According to r2SCAN, BaCu2Se2 [I4/mmm] has a bulk modulus of 62 GPa. At the r2SCAN level, pyrargyrite (Ag3SbS3) shows a bulk modulus of 30 GPa. According to r2SCAN, AlCr3VS8 [R3m, rhombohedral] has a bulk modulus of 68 GPa. At the r2SCAN level, Ba2AlSbO6 [Fm-3m, cubic] shows a bulk modulus of 166 GPa.